{"formula": "tetragonal TaPd6Te", "sg": "P4/mmm", "case": "Va_{Pd}^{×} defect (next to 8 Pd, 2 Ta and 2 Te), 32-atom host supercell", "xc": "r2SCAN+SOC", "mean density of states in a window of roughly ±0.4 eV centred on EF [states/eV per atom]": 0.478}
{"formula": "orthorhombic Ti2Rh5Si", "sg": "Pbam", "case": "Ta_{Ti} defect, 25% Ta-doped", "xc": "HSE06", "mean density of states in a window of roughly ±0.4 eV centred on EF [states/eV per atom]": 0.239}